Relaxed structures from a DFT study of the etch step (*Ge)2(*GeH)GeCl + Cl(g) → (*Ge)2GeCl2 + *GeH• (Cl• breaking the Ge-Ge dimer bond) on Ge(100)-(2×1), with one H on each dimer atom

They can include metastable forms and reference structures, such as a clean host or a free molecule. Learned potentials proposed many of the starting structures, and made any amorphous part.

A slab (ClGe56H23), relaxed in r2SCAN+rVV10 with the first 32 atoms held:
80
Lattice="11.3135 0 0 0 11.3135 0 0 0 25" pbc="T T F"
H 3.677 0.849 6.007
H 9.331 0.846 6
H 4.808 1.98 6.007
H 10.467 1.982 6
H 0.846 3.674 6
H 6.505 3.677 6.007
H 1.982 4.811 6
H 7.637 4.808 6.007
H 3.674 6.503 6
H 9.334 6.505 6.007
H 4.811 7.639 6
H 10.465 7.637 6.007
H 0.849 9.334 6.007
H 6.503 9.331 6
H 1.98 10.465 6.007
H 7.639 10.467 6
Ge 2.828 0 6.937
Ge 8.485 0 6.937
Ge 0 2.828 6.937
Ge 5.657 2.828 6.937
Ge 2.828 5.657 6.937
Ge 8.485 5.657 6.937
Ge 0 8.485 6.937
Ge 5.657 8.485 6.937
Ge 1.414 1.414 8.352
Ge 7.071 1.414 8.352
Ge 4.243 4.243 8.352
Ge 9.899 4.243 8.352
Ge 1.414 7.071 8.352
Ge 7.071 7.071 8.352
Ge 4.243 9.899 8.352
Ge 9.899 9.899 8.352
Ge 11.292 0.022 9.759
Ge 8.509 2.805 9.758
Ge 2.807 2.851 9.758
Ge 0.021 5.635 9.756
Ge 5.634 5.679 9.758
Ge 2.849 8.463 9.758
Ge 8.463 8.507 9.757
Ge 5.679 11.293 9.756
Ge 4.242 1.414 11.083
Ge 7.071 4.242 11.083
Ge 9.9 7.071 11.083
Ge 1.414 9.899 11.085
Ge 1.411 4.242 11.25
Ge 7.072 9.902 11.25
Ge 9.9 1.413 11.257
Ge 4.242 7.071 11.253
Ge 2.83 -0.001 12.446
Ge 5.661 2.826 12.446
Ge 8.488 5.652 12.446
Ge 0 8.484 12.447
Ge 0.005 2.827 12.715
Ge 2.819 5.661 12.708
Ge 5.652 8.494 12.708
Ge 8.487 11.308 12.715
Ge 1.499 1.329 14.005
Ge 6.989 1.488 14.005
Ge 4.298 4.148 13.993
Ge 9.825 4.325 14.006
Ge 7.165 7.015 13.992
Ge 1.33 7.155 14.007
Ge 9.984 9.814 14.005
Ge 4.158 9.982 14.007
Ge 6.201 5.112 15.196
Ge 5.126 0.528 15.269
Ge 3.358 2.289 15.273
Ge 7.971 3.341 15.262
Ge 10.784 6.187 15.271
Ge 9.023 7.955 15.272
Ge 2.3 9.013 15.269
Ge 0.534 10.779 15.264
H 5.507 0.15 16.71
H 2.979 2.679 16.709
H 8.31 3.003 16.722
H 11.162 5.807 16.711
H 8.632 8.333 16.709
H 2.678 8.635 16.709
H 0.154 11.159 16.704
Cl 5.651 5.66 17.246

A slab (ClGe56H23), relaxed in r2SCAN+rVV10 with the first 32 atoms held:
80
Lattice="11.3135 0 0 0 11.3135 0 0 0 27.5" pbc="T T F"
H 3.677 0.849 6.007
H 9.331 0.846 6
H 4.808 1.98 6.007
H 10.467 1.982 6
H 0.846 3.674 6
H 6.505 3.677 6.007
H 1.982 4.811 6
H 7.637 4.808 6.007
H 3.674 6.503 6
H 9.334 6.505 6.007
H 4.811 7.639 6
H 10.465 7.637 6.007
H 0.849 9.334 6.007
H 6.503 9.331 6
H 1.98 10.465 6.007
H 7.639 10.467 6
Ge 2.828 0 6.937
Ge 8.485 0 6.937
Ge 0 2.828 6.937
Ge 5.657 2.828 6.937
Ge 2.828 5.657 6.937
Ge 8.485 5.657 6.937
Ge 0 8.485 6.937
Ge 5.657 8.485 6.937
Ge 1.414 1.414 8.352
Ge 7.071 1.414 8.352
Ge 4.243 4.243 8.352
Ge 9.899 4.243 8.352
Ge 1.414 7.071 8.352
Ge 7.071 7.071 8.352
Ge 4.243 9.899 8.352
Ge 9.899 9.899 8.352
Ge 11.292 0.022 9.759
Ge 8.509 2.805 9.758
Ge 2.807 2.851 9.758
Ge 0.02 5.635 9.756
Ge 5.634 5.679 9.758
Ge 2.849 8.463 9.758
Ge 8.463 8.507 9.758
Ge 5.679 11.293 9.756
Ge 4.242 1.413 11.083
Ge 7.071 4.241 11.082
Ge 9.9 7.071 11.083
Ge 1.414 9.899 11.085
Ge 1.411 4.242 11.25
Ge 7.071 9.902 11.25
Ge 9.9 1.413 11.257
Ge 4.242 7.071 11.253
Ge 2.829 -0.001 12.447
Ge 5.66 2.826 12.446
Ge 8.487 5.653 12.446
Ge 0 8.484 12.447
Ge 0.005 2.827 12.715
Ge 2.818 5.661 12.708
Ge 5.652 8.495 12.708
Ge 8.487 11.309 12.715
Ge 1.499 1.329 14.005
Ge 6.988 1.488 14.005
Ge 4.297 4.148 13.993
Ge 9.825 4.325 14.006
Ge 7.165 7.016 13.992
Ge 1.33 7.155 14.007
Ge 9.984 9.814 14.005
Ge 4.158 9.983 14.007
Ge 6.2 5.113 15.196
Ge 5.125 0.529 15.269
Ge 3.357 2.29 15.274
Ge 7.971 3.342 15.262
Ge 10.784 6.188 15.271
Ge 9.022 7.955 15.273
Ge 2.3 9.013 15.269
Ge 0.534 10.779 15.263
H 5.505 0.151 16.71
H 2.978 2.681 16.71
H 8.308 3.005 16.722
H 11.162 5.808 16.711
H 8.631 8.334 16.709
H 2.678 8.635 16.709
H 0.153 11.159 16.704
Cl 5.65 5.662 17.246

A slab (Cl2Ge56H23), relaxed in r2SCAN+rVV10 with the first 32 atoms held:
81
Lattice="11.3135 0 0 0 11.3135 0 0 0 27.5" pbc="T T F"
H 3.677 0.849 6.007
H 9.331 0.846 6
H 4.808 1.98 6.007
H 10.467 1.982 6
H 0.846 3.674 6
H 6.505 3.677 6.007
H 1.982 4.811 6
H 7.637 4.808 6.007
H 3.674 6.503 6
H 9.334 6.505 6.007
H 4.811 7.639 6
H 10.465 7.637 6.007
H 0.849 9.334 6.007
H 6.503 9.331 6
H 1.98 10.465 6.007
H 7.639 10.467 6
Ge 2.828 0 6.937
Ge 8.485 0 6.937
Ge 0 2.828 6.937
Ge 5.657 2.828 6.937
Ge 2.828 5.657 6.937
Ge 8.485 5.657 6.937
Ge 0 8.485 6.937
Ge 5.657 8.485 6.937
Ge 1.414 1.414 8.352
Ge 7.071 1.414 8.352
Ge 4.243 4.243 8.352
Ge 9.899 4.243 8.352
Ge 1.414 7.071 8.352
Ge 7.071 7.071 8.352
Ge 4.243 9.899 8.352
Ge 9.899 9.899 8.352
Ge 11.285 0.02 9.757
Ge 2.823 2.842 9.766
Ge 8.507 2.802 9.766
Ge 0.021 5.634 9.758
Ge 5.633 5.671 9.758
Ge 2.849 8.458 9.762
Ge 8.456 8.519 9.766
Ge 5.677 11.303 9.765
Ge 4.266 1.425 11.118
Ge 7.064 4.236 11.087
Ge 9.902 7.075 11.075
Ge 1.408 9.898 11.074
Ge 1.421 4.245 11.238
Ge 4.242 7.059 11.25
Ge 9.91 1.419 11.26
Ge 7.074 9.931 11.266
Ge 8.494 5.632 12.439
Ge 11.31 8.481 12.448
Ge 2.818 11.311 12.435
Ge 5.689 2.837 12.517
Ge 0.002 2.839 12.722
Ge 2.817 5.646 12.725
Ge 5.652 8.493 12.692
Ge 8.498 0.028 12.765
Ge 1.499 1.333 13.998
Ge 4.288 4.148 14.043
Ge 9.768 4.273 13.997
Ge 7.187 7.029 13.954
Ge 1.314 7.137 14.001
Ge 9.992 9.812 14.017
Ge 4.144 9.963 13.963
Ge 7.009 1.518 14.125
Ge 5.085 0.473 15.293
Ge 3.347 2.263 15.309
Ge 6.112 5.27 15.25
Ge 10.741 6.147 15.262
Ge 9.022 7.951 15.278
Ge 2.296 9.005 15.271
Ge 0.545 10.779 15.267
Ge 7.566 3.312 15.814
H 2.926 2.644 16.732
H 8.818 3.398 16.692
H 11.155 5.8 16.701
H 8.6 8.324 16.705
H 2.695 8.634 16.705
H 0.163 11.167 16.704
H 5.388 11.269 16.699
Cl 5.361 6.191 17.083
Cl 6.206 2.644 17.495

A slab (Cl2Ge56H23, net moment 1 μB), relaxed in r2SCAN+rVV10 with the first 32 atoms held:
81
Lattice="11.3135 0 0 0 11.3135 0 0 0 27.5" pbc="T T F"
H 3.677 0.849 6.007
H 9.331 0.846 6
H 4.808 1.98 6.007
H 10.467 1.982 6
H 0.846 3.674 6
H 6.505 3.677 6.007
H 1.982 4.811 6
H 7.637 4.808 6.007
H 3.674 6.503 6
H 9.334 6.505 6.007
H 4.811 7.639 6
H 10.465 7.637 6.007
H 0.849 9.334 6.007
H 6.503 9.331 6
H 1.98 10.465 6.007
H 7.639 10.467 6
Ge 2.828 0 6.937
Ge 8.485 0 6.937
Ge 0 2.828 6.937
Ge 5.657 2.828 6.937
Ge 2.828 5.657 6.937
Ge 8.485 5.657 6.937
Ge 0 8.485 6.937
Ge 5.657 8.485 6.937
Ge 1.414 1.414 8.352
Ge 7.071 1.414 8.352
Ge 4.243 4.243 8.352
Ge 9.899 4.243 8.352
Ge 1.414 7.071 8.352
Ge 7.071 7.071 8.352
Ge 4.243 9.899 8.352
Ge 9.899 9.899 8.352
Ge 11.293 0.021 9.759
Ge 2.826 2.844 9.759
Ge 8.512 2.801 9.757
Ge 0.008 5.641 9.754
Ge 5.63 5.684 9.762
Ge 2.85 8.464 9.758
Ge 8.47 8.488 9.759
Ge 5.672 11.306 9.754
Ge 4.265 1.428 11.121
Ge 7.073 4.241 11.076
Ge 9.885 7.048 11.121
Ge 1.415 9.898 11.086
Ge 1.42 4.249 11.211
Ge 7.064 9.894 11.211
Ge 9.901 1.412 11.257
Ge 4.238 7.076 11.264
Ge 2.83 0.003 12.45
Ge 5.692 2.864 12.495
Ge 8.45 5.621 12.495
Ge 11.311 8.483 12.45
Ge 0.034 2.845 12.676
Ge 2.789 5.668 12.697
Ge 5.645 8.524 12.697
Ge 8.468 11.28 12.676
Ge 1.492 1.34 13.991
Ge 6.986 1.437 14.001
Ge 4.267 4.165 13.993
Ge 9.877 4.328 14.001
Ge 7.148 7.046 13.993
Ge 1.325 7.165 14.02
Ge 9.973 9.821 13.991
Ge 4.148 9.988 14.02
Ge 0.514 10.799 15.242
Ge 5.111 0.531 15.291
Ge 3.344 2.296 15.271
Ge 8.654 2.659 15.301
Ge 5.864 5.449 15.342
Ge 10.782 6.202 15.291
Ge 9.017 7.969 15.271
Ge 2.274 9.039 15.276
H 9.683 1.63 15.809
H 5.497 0.157 16.729
H 2.962 2.687 16.706
H 11.156 5.817 16.729
Cl 4.639 6.676 16.7
H 8.626 8.351 16.706
H 2.595 8.718 16.739
H 0.133 11.18 16.681
Cl 7.851 3.462 17.18

A slab (Cl2Ge56H23, net moment 1 μB), relaxed in r2SCAN+rVV10 with the first 32 atoms held:
81
Lattice="11.3135 0 0 0 11.3135 0 0 0 27.5" pbc="T T F"
H 3.677 0.849 6.007
H 9.331 0.846 6
H 4.808 1.98 6.007
H 10.467 1.982 6
H 0.846 3.674 6
H 6.505 3.677 6.007
H 1.982 4.811 6
H 7.637 4.808 6.007
H 3.674 6.503 6
H 9.334 6.505 6.007
H 4.811 7.639 6
H 10.465 7.637 6.007
H 0.849 9.334 6.007
H 6.503 9.331 6
H 1.98 10.465 6.007
H 7.639 10.467 6
Ge 2.828 0 6.937
Ge 8.485 0 6.937
Ge 0 2.828 6.937
Ge 5.657 2.828 6.937
Ge 2.828 5.657 6.937
Ge 8.485 5.657 6.937
Ge 0 8.485 6.937
Ge 5.657 8.485 6.937
Ge 1.414 1.414 8.352
Ge 7.071 1.414 8.352
Ge 4.243 4.243 8.352
Ge 9.899 4.243 8.352
Ge 1.414 7.071 8.352
Ge 7.071 7.071 8.352
Ge 4.243 9.899 8.352
Ge 9.899 9.899 8.352
Ge 11.29 0.024 9.759
Ge 2.831 2.844 9.757
Ge 8.513 2.801 9.76
Ge 0.009 5.642 9.754
Ge 5.628 5.685 9.76
Ge 2.847 8.466 9.76
Ge 8.47 8.483 9.757
Ge 5.672 11.305 9.754
Ge 4.269 1.431 11.125
Ge 7.069 4.244 11.075
Ge 9.883 7.044 11.125
Ge 1.412 9.902 11.086
Ge 1.428 4.255 11.204
Ge 7.058 9.886 11.204
Ge 9.901 1.412 11.263
Ge 4.237 7.076 11.261
Ge 2.83 0.006 12.45
Ge 11.307 8.483 12.45
Ge 5.705 2.862 12.503
Ge 8.451 5.608 12.503
Ge 0.037 2.86 12.667
Ge 2.788 5.674 12.698
Ge 5.639 8.525 12.698
Ge 8.453 11.276 12.666
Ge 1.49 1.356 13.978
Ge 7.013 1.447 14.009
Ge 4.24 4.139 13.988
Ge 9.865 4.3 14.01
Ge 7.174 7.073 13.987
Ge 1.323 7.176 14.027
Ge 9.957 9.823 13.978
Ge 4.137 9.99 14.027
Ge 0.483 10.83 15.216
Ge 5.128 0.528 15.28
Ge 3.345 2.276 15.288
Ge 8.707 2.605 15.321
Ge 5.699 5.614 15.278
Ge 10.785 6.185 15.28
Ge 9.037 7.969 15.288
Ge 2.234 9.079 15.273
H 9.798 1.513 15.558
Cl 4.417 6.895 16.495
H 5.501 0.156 16.723
H 2.963 2.683 16.718
H 11.157 5.812 16.723
H 8.63 8.35 16.718
H 0.111 11.202 16.66
H 2.503 8.81 16.756
Cl 6.763 4.553 16.878
